DFT results

At the SevenNet-0 (machine-learned potential) level, CdGa<sub>2</sub>HfO<sub>6</sub>(11-20) surface (P-3m1) (3.4 Å thick) shows a surface formation energy of 0.5 J m-2.
At the PBEsol level, ordered GaP<sub>0.2</sub>As<sub>0.6</sub>Sb<sub>0.2</sub>(010) surface (Cm) (6.0 Å thick) shows a surface formation energy of 0.7 J m-2.
At the HSE06 level, Co<sub>5</sub>Pd<sub>3</sub>(11-20) surface (P3m1) (5.2 Å thick) (remark: doubtful: it includes the strain energy of another functional's geometry) shows a surface formation energy of 1.6 J m-2.
According to PET-OMat-S (machine-learned potential), CeIr<sub>2</sub>Sn<sub>2</sub>(100) surface (P4/nmm) (8.8 Å thick) has a surface formation energy of 0.7 J m-2.
At the PET-MAD-S 1.6 (machine-learned potential) level, RaPbTeO<sub>6</sub>(11-20) surface (P312) (11.0 Å thick) shows a surface formation energy of 1.0 J m-2.
At the r2SCAN-L level, TiTaIr<sub>2</sub>(110) surface (P4/mmm) (10.2 Å thick) (remark: doubtful: it includes the strain energy of another functional's geometry) shows a surface formation energy of 2.4 J m-2.
According to rev-vdW-DF2, CaNbRh<sub>2</sub>(110) surface (P4/mmm) (11.1 Å thick) (remark: doubtful: it includes the strain energy of another functional's geometry) has a surface formation energy of 1.5 J m-2.
According to r2SCAN, MnPdGa<sub>2</sub>(110) surface (P4/mmm) (3.9 Å thick) (remark: doubtful: it includes the strain energy of another functional's geometry) has a surface formation energy of 1.0 J m-2.
According to AM05, the (001) surface of NiV2S4 (C2/m) (10.4 Å film) (remark: doubtful: it includes the strain energy of another functional's geometry) has a surface formation energy of 1.8 J m-2.
According to HSE12s, Sr<sub>2</sub>AgBi(110) surface (Fm-3m) (8.4 Å thick) (remark: doubtful: it includes the strain energy of another functional's geometry) has a surface formation energy of 0.5 J m-2.
At the HSE06 level, WFePt<sub>2</sub>(100) surface (I4/mmm) (3.8 Å thick) (remark: doubtful: it includes the strain energy of another functional's geometry) shows a surface formation energy of 2.4 J m-2.
According to HSE06, CaPtGe(001) surface (P2<sub>1</sub>/c) (13.9 Å thick) (remark: doubtful: it includes the strain energy of another functional's geometry) has a surface formation energy of 1.4 J m-2.
At the SevenNet-0 (machine-learned potential) level, ordered MnCoSi<sub>0.5</sub>Ge<sub>0.5</sub>(11-20) surface (P-6m2) (7.9 Å thick) shows a surface formation energy of 1.6 J m-2.
At the HSE06 level, LaIrAl(010) surface (Pnma) (6.4 Å thick) (remark: doubtful: it includes the strain energy of another functional's geometry) shows a surface formation energy of 1.2 J m-2.
According to rev-vdW-DF2, Y<sub>2</sub>Ni<sub>2</sub>Cu<sub>3</sub>(100) surface (C2/m) (13.2 Å thick) (remark: doubtful: it includes the strain energy of another functional's geometry) has a surface formation energy of 1.3 J m-2.
At the HSE06 level, the (10-10) surface of CoIn8 (P-62m) (6.7 Å film) (remark: doubtful: it includes the strain energy of another functional's geometry) shows a surface formation energy of 0.5 J m-2.
At the PBEsol level, CoGa<sub>2</sub>Al<sub>6</sub>(010) surface (Immm) (11.9 Å thick) shows a surface formation energy of 1.3 J m-2.
According to SCAN+rVV10, the (11-20) surface of Sn2Ge3SeTe4 (R3m) (6.5 Å film) (remark: doubtful: it includes the strain energy of another functional's geometry) has a surface formation energy of 0.5 J m-2.
At the HSEsol level, WInO<sub>4</sub>(010) surface (Cmmm) (10.5 Å thick) (remark: doubtful: it includes the strain energy of another functional's geometry) shows a surface formation energy of 0.9 J m-2.
At the WC level, a (001)-oriented surface of CaV<sub>2</sub>O<sub>6</sub> (calcium metavanadate) (C2/c) (11.1 Å thick) (remark: doubtful: it includes the strain energy of another functional's geometry) shows a surface formation energy of 0.6 J m-2.
According to HSE06, LaCoAl(100) surface (P2<sub>1</sub>/c) (9.4 Å thick) (remark: doubtful: it includes the strain energy of another functional's geometry) has a surface formation energy of 0.9 J m-2.
According to r2SCAN+rVV10, the (110) surface of V4Fe5Al (P4/mmm) (4.0 Å film) (remark: doubtful: it includes the strain energy of another functional's geometry) has a surface formation energy of 2.4 J m-2.
At the r2SCAN+SOC level, Ta<sub>3</sub>TiC<sub>4</sub>(11-20) surface (R-3m) (4.7 Å thick) (remark: doubtful: it includes the strain energy of another functional's geometry) shows a surface formation energy of 3.8 J m-2.
At the HSE06 level, a (010)-oriented surface of CoAsS (cobalt sulfarsenide) (Pmn2<sub>1</sub>) (4.5 Å thick) (remark: doubtful: it includes the strain energy of another functional's geometry) shows a surface formation energy of 2.0 J m-2.